Simulation summary

crystal; space group; functional; resistivity at 300 K [μΩ cm]
ThGa2; I41/amd; r2SCAN; 32.3
Ta3C2; R-3m; r2SCAN; 14.3
rock-salt ThAs; -; r2SCAN; 17.4
RhCuAl2; P4/mmm; PBEsol; 10.4
Ti4CdInC2; P-6m2; PBEsol; 15.8
Ba3Ge2C6H3; R3m; r2SCAN; 17.8
Ra2IrH4; I4/mmm; r2SCAN; 16.3
YbInGa; P63mc; r2SCAN; 20.1